Calculations on the (113) surface of Ta2ZnGa5 in P-4m2 with DFT-r2SCAN yield a WF of 4.22 eV.

With Eliashberg theory (on r2SCAN's linear response, with PBEsol's spin-orbit correction), we obtain for monoclinic Zr₈Re in C2/m a coherence length ξ of the defect-free superconductor of 7 nm, a λ × mean-squared phonon energy from r2SCAN (SOC correction included, if any) of 245 meV² and a logarithmic average phonon frequency ω_log in r2SCAN, including any spin-orbit correction of 10.7 meV.

Calculations on monoclinic BeB₄S₇ in C2 with DFT-r2SCAN yield a high-frequency dielectric constant ε_∞ (r2SCAN) of 6.47.

Calculations on orthorhombic Cu₇Zn₂Al in Cmmm with DFT-r2SCAN yield a lowest principal value of ρ_e-ph at 300 K from r2SCAN with any correction for spin-orbit interaction of 3.71 micro-ohm cm.

With DFT-r2SCAN, we obtain for a (001) slab of tetragonal Sr₆PbFe₄O₁₀Br₄Cl₂ in P4̄m2 an E_surf of 0.05 J/m^2.

With Meep, on PBEsol, we obtain for hexagonal CaYOs₄ in P6₃mc (gap: HSE06) a mask ΔBF between two pitches of 9.5 nm and an image contrast of the mask's dense lines of 93.3 %.

With DFT-r2SCAN, we obtain for a (022̄1) slab of rhombohedral K₆CdTl₆Pb₆ in R3̄ (remark: perhaps lowered by a distortion) an E_surf of 0.18 J/m^2.

With DFT-r2SCAN, we obtain for γ-lithium beryllium silicate a bulk modulus B of 115 GPa.

With DFT-HSE06, we obtain for tetragonal MnGe₂O₆ in P4₂/mnm a calculated VBM–CBM gap of 3.00 eV.

Calculations on tetragonal Co₆Ni₈CuGa in I4/mmm with DFT-r2SCAN yield a formation enthalpy of -0.02 eV atom⁻¹.

With r2SCAN+rVV10, we obtain for cubic Ti₆PbTe in Pm3̄ (remark: the magnetic order is undecided) a total magnetic moment per atom of 0.61 μB/atom.

With DFT-r2SCAN, we obtain for rhombohedral Sc₂OS in R3m a shear modulus of 94 GPa and a Young's modulus of 228 GPa.